DFT results

Calculations on orthorhombic Mn3NP in Cmcm (AFM stacking of FM (100) layers) with PBEsol yield an electronic density of states near the Fermi level (within about 0.4 eV) of 0.817 states/eV per atom, a highest spin magnetic moment among all atomic sites of 1.850 Bohr magnetons and a total energy relative to the ferromagnetically initialized calculation of 36.53 meV per Mn atom.

With AM05, we obtain for trigonal La6Co2Pd in P-31m (ordered, space group P-31m, 67% unlike pairs) an electronic density of states near the Fermi level (within about 0.4 eV) of 1.079 states/eV per atom.

Calculations on rhombohedral Mn3Sn2Se2 in R-3m (ferromagnetic) with PBEsol yield an electronic density of states near the Fermi level (within about 0.4 eV) of 0.552 states/eV per atom, a spin polarisation in the vicinity of the Fermi level of -20.31 % and a highest spin magnetic moment among all atomic sites of 1.846 Bohr magnetons.

With HSE06, we obtain for hexagonal ScCr2B6 in P6/mmm an electronic density of states near the Fermi level (within about 0.4 eV) of 0.184 states/eV per atom, a spin polarisation in the vicinity of the Fermi level of 4.90 %, a Hill shear modulus of 220.7 GPa, a VRH Young's modulus of 491.9 GPa, a second-order elastic constant C11 of 605.3 GPa and a second-order elastic constant C12 of 67.43 GPa.